Computed values

rhombohedral Bi2Te3 (space group R-3m), Ba on Bi's site / r2SCAN+rVV10 with HSE06 band edges + a hydrogenic model with r2SCAN's band mass (remark: spin-orbit coupling matters here, and is left out; this method missed its lab check) / transition level above valence band (0/-1) 0.00 eV / transition level below conduction band (0/-1) 0.84 eV
C replacing one S atom in an isolated Janus MoSSe monolayer of 2H type / dielectric-dependent range-separated hybrid r2SCAN (remark: a charge is only barely stable; such values missed their lab check) / transition level above valence band (+1/0) 0.15 eV / transition level below conduction band (+1/0) 2.45 eV / transition level relative to the vacuum level (+1/0) -6.19 eV
4H-silicon carbide (space group No. 186), pair made of a substitutional Ti impurity at the Si site and interstitial F (Ti<sub>Si</sub>–F<sub>i</sub>), in its lowest form at each charge / HSE06 (remark: its two charges lie on unlike sites or axes; not checked against measurements) / transition level above valence band (+1/-1) 1.25 eV / pressure coefficient of the transition level's height above the valence band (+1/-1) -3 meV/GPa / pressure coefficient of the transition level's depth below the conduction band (+1/-1) 5 meV/GPa
hafnon (hafnium orthosilicate), pair made of a substitutional N impurity at the O site and a substitutional P impurity at the Si site (N<sub>O</sub>–P<sub>Si</sub>), in its lowest form at each charge / DD-r2SCAN (remark: not checked against measurements) / transition level above valence band (0/-2) 7.17 eV / pressure coefficient of the transition level's height above the valence band (0/-2) 27 meV/GPa / pressure coefficient of the transition level's depth below the conduction band (0/-2) -3 meV/GPa
N dopant at the O site of amorphous Ga-Zn-O with cation ratio Ga:Zn = 1:2, at an O site originally bonded to Ga at 1.89 Å, Ga at 1.95 Å, Zn at 2.09 Å, Zn at 2.15 Å / r2SCAN (remark: a learned potential made the glass; not checked against measurements, and a related check on crystals missed; one site in one model; may include the glass's own relaxation) / transition level above valence band (+1/-1) 0.95 eV
Mg1 Se8 Zn7 (space group No. 216), substitutional Ta impurity at the Zn site (Ta<sub>Zn</sub>), an ordered alloy, on the 4b site with 4 Se neighbours at a mean 2.47 Å / G₀W₀@r2SCAN + r2SCAN relaxation energies (remark: spin-orbit coupling matters here, and is left out; less sure for a partly filled d or f shell; an unsure finite-size correction; the host's gap may be too narrow; not converged with the cell's size; not checked against measurements) / transition level above valence band (+3/+2) 0.84 eV
zinc-blende cadmium telluride (space group No. 216), interstitial O (O<sub>i</sub>) / HSE06 (remark: a lower state may be missing; spin-orbit coupling matters here, and is left out; a charge may not be stable; this method missed its lab check) / transition level above valence band (0/-2) 1.33 eV / transition level below conduction band (0/-2) 0.25 eV
beta-Ga2O3 (space group C2/m), C on O's site next to a vacancy of O, on the O site with 3 Ga neighbours at a mean 1.91 Å and the O site with 4 Ga neighbours at a mean 2.01 Å, net spin 1 μB at charge +1 and 0 μB at charge 0, in a metastable form at charge 0 / r2SCAN (remark: one charge is never the lowest (negative U); this method missed its lab check) / transition level above valence band (+1/0) 2.90 eV / transition level below conduction band (+1/0) 0.12 eV
N dopant at the O site of amorphous In-Zn-O with cation ratio In:Zn = 1:2, at an O site originally bonded to Zn at 1.94 Å, In at 2.17 Å, In at 2.17 Å, Zn at 2.32 Å / HSE06 (remark: a learned potential made the glass; not checked against measurements, and a related check on crystals missed; one site in one model; includes a lasting rearrangement of the glass) / transition level above valence band (+1/-1) 1.43 eV
diamond cubic silicon, pair made of a substitutional Sn atom and a substitutional Te atom (Sn<sub>Si</sub>–Te<sub>Si</sub>), net spin 0 μB at charge +2 and 1 μB at charge +1 / HISS (remark: this method missed its lab check) / transition level above valence band (+2/+1) 1.04 eV / transition level below conduction band (+2/+1) 0.37 eV
monoclinic hafnia (space group No. 14), pair made of a substitutional Ca impurity at the Hf site and a vacancy on the O sublattice (Ca<sub>Hf</sub>–V<sub>O</sub>), on the O site with 3 Hf neighbours at a mean 2.08 Å, net spin 0 μB at charge +2 and 1 μB at charge +1, in a metastable form at charge +2 / DD-r2SCAN (remark: may be a broken-symmetry spin state; one charge is never the lowest (negative U); the host itself traps this carrier about as well) / transition level above valence band (+2/+1) 0.74 eV / transition level below conduction band (+2/+1) 5.84 eV
InAl3As4 (space group P-43m), Ni on Al's site, an ordered alloy / DD-RSH-CAM (remark: less sure for a partly filled d or f shell; this method missed its lab check) / transition level above valence band (0/-1) 0.12 eV / transition level below conduction band (0/-1) 2.14 eV
Cd1 Mg3 Te4 (space group No. 215), substitutional P impurity at the Te site (P<sub>Te</sub>), an ordered alloy / DD-RSH-CAM (remark: spin-orbit coupling matters here, and is left out; this method missed its lab check) / transition level above valence band (+1/-1) 0.83 eV / transition level below conduction band (+1/-1) 2.52 eV
BN (space group F-43m), Co on B's site, net spin 1 μB at charge +1 and 2 μB at charge 0 / DD-r2SCAN / transition level above valence band (+1/0) 1.24 eV / transition level below conduction band (+1/0) 5.44 eV
theta-aluminum oxide, interstitial H (H<sub>i</sub>), net spin 0 μB at charge +1 and 1 μB at charge 0 / r2SCAN (remark: one charge is never the lowest (negative U); this method missed its lab check) / transition level above valence band (+1/0) 4.41 eV / transition level below conduction band (+1/0) 1.16 eV
PZT 50/50 (Pb<sub>2</sub>ZrTiO<sub>6</sub>) (space group No. 160), interstitial Pt (Pt<sub>i</sub>) / r2SCAN with HSE06 band edges (remark: a lower state may be missing; spin-orbit coupling matters here, and is left out; less sure for a partly filled d or f shell; a charge may not be stable; the host's gap is unsure) / transition level above valence band (+4/+3) 1.12 eV / transition level below conduction band (+4/+3) 2.76 eV / transition level above valence band (+3/+2) 1.14 eV / transition level below conduction band (+3/+2) 2.74 eV
Al8 As7 Sb1 (space group No. 216), substitutional vanadium impurity at the Al site, an ordered alloy, on the 16e site with 3 As + 1 Sb neighbours at a mean 2.49 Å / DD-RSH-CAM (remark: less sure for a partly filled d or f shell; this method missed its lab check) / transition level above valence band (0/-1) 1.35 eV / transition level below conduction band (0/-1) 0.44 eV
wurtzite aluminum nitride (space group No. 186), pair made of a substitutional Sc impurity at the Al site and a substitutional Si impurity at the Al site (Sc<sub>Al</sub>–Si<sub>Al</sub>), in its lowest form at each charge / r2SCAN (remark: not checked against measurements) / transition level above valence band (+1/0) 4.50 eV / pressure coefficient of the transition level's height above the valence band (+1/0) 13 meV/GPa / pressure coefficient of the transition level's depth below the conduction band (+1/0) 29 meV/GPa
C on Se's site beside a vacancy of Se across the layer in free-standing monolayer 2H-MoSe2 / HSE06 (remark: the defect holds the carrier little better than the perfect sheet does; such values missed their lab check) / transition level above valence band (-1/-2) 2.28 eV / transition level below conduction band (-1/-2) -0.31 eV / transition level relative to the vacuum level (-1/-2) -3.44 eV
extra platinum atom in CH<sub>2</sub>-bridged organosilicate glass (SiCOH) with a CH<sub>2</sub> bridge fraction of 0.25, mean over cells' lowest sites / r2SCAN (remark: not checked against measurements; the glass is a bond-switching model) / transition level above valence band (+2/+1) 0.21 eV / transition level above valence band (+1/0) 0.80 eV / transition level above valence band (0/-1) 4.56 eV
F_Se in free-standing puckered monolayer SnSe / rev-vdW-DF2 (remark: its spin or shape changed in this method; such values missed their lab check) / transition level above valence band (+1/-1) 0.75 eV / transition level below conduction band (+1/-1) 0.26 eV / transition level relative to the vacuum level (+1/-1) -3.78 eV
paraguanajuatite (bismuth(III) selenide), substitutional Ba impurity at the Bi site (Ba<sub>Bi</sub>) / r2SCAN+rVV10 with HSE06 band edges + a hydrogenic model with r2SCAN's band mass (remark: spin-orbit coupling matters here, and is left out; this method missed its lab check) / transition level above valence band (0/-1) 0.00 eV / transition level below conduction band (0/-1) 0.81 eV
HfZrO4 (space group P21), interstitial Fe, an ordered alloy / G₀W₀@r2SCAN + r2SCAN relaxation energies (remark: a lower state may be missing; less sure for a partly filled d or f shell; the host's gap may be too narrow; not converged with the cell's size; not checked against measurements) / transition level above valence band (+3/+2) 2.29 eV / transition level above valence band (-1/-2) 5.05 eV
Co on Zr's site in free-standing monolayer 1T-ZrS2 / r2SCAN+rVV10 (remark: such values missed their lab check) / transition level above valence band (+2/+1) -0.29 eV / transition level below conduction band (+2/+1) 1.82 eV / transition level relative to the vacuum level (+2/+1) -7.09 eV / transition level above valence band (+1/0) 0.03 eV / transition level below conduction band (+1/0) 1.50 eV / transition level relative to the vacuum level (+1/0) -6.77 eV
luzonite Ga3AlAs4 (space group P-43m), interstitial Ni, an ordered alloy / HSE06 (remark: a lower state may be missing; less sure for a partly filled d or f shell; this method missed its lab check) / transition level above valence band (+1/0) 0.74 eV / transition level below conduction band (+1/0) 0.93 eV
MgO (space group Fm-3m), Ge on Mg's site, net spin 0 μB at charge +2 and 1 μB at charge +1 / HSE06 (remark: one charge is never the lowest (negative U)) / transition level above valence band (+2/+1) 4.51 eV / transition level below conduction band (+2/+1) 2.03 eV
InAl3P4 (space group P-43m), Sb on In's site, an ordered alloy / G₀W₀@r2SCAN + r2SCAN relaxation energies (remark: a charge may not be stable; the host's gap may be too narrow; not converged with the cell's size; not checked against measurements) / transition level above valence band (0/-1) 2.58 eV
ferroelectric lithium tantalate (space group No. 161), interstitial Au (Au<sub>i</sub>) / HSE06 (remark: a lower state may be missing; spin-orbit coupling matters here, and is left out; a less sure level; less sure for a partly filled d or f shell; the host's gap is unsure; the guest may have taken a host atom's site; this method missed its lab check) / transition level above valence band (+3/+1) 2.15 eV / transition level below conduction band (+3/+1) 3.28 eV
interstitially incorporated Sn in amorphous Ta<sub>3</sub>N<sub>5</sub>, mean over cells' lowest sites / PBEsol on r2SCAN geometries (remark: not checked against measurements; a learned potential made the glass) / transition level above valence band (+4/+2) 0.88 eV
cubic boron arsenide, substitutional Sc impurity at the B site (Sc<sub>B</sub>) / G₀W₀@r2SCAN + r2SCAN relaxation energies (remark: not converged with the cell's size; less sure for a partly filled d or f shell; a charge may not be stable; not checked against measurements) / transition level above valence band (+2/+1) 0.06 eV
rhombohedral perovskite LAO, substitutional Ag impurity at the Al site (Ag<sub>Al</sub>) / HSE06 (remark: less sure for a partly filled d or f shell; r2SCAN misplaces the host's 4f levels; a charge may not be stable; the host's gap may be too narrow) / transition level above valence band (+2/+1) 0.98 eV / transition level below conduction band (+2/+1) 4.50 eV / transition level above valence band (+1/0) 1.21 eV / transition level below conduction band (+1/0) 4.27 eV
Ge4SeS3 (space group P-1), C on Ge's site, an ordered alloy, on the 2i site with 2 S + 1 Se neighbours at a mean 2.47 Å / DD-RSH-CAM (remark: a charge may not be stable) / transition level above valence band (-1/-2) 1.32 eV / transition level below conduction band (-1/-2) 0.25 eV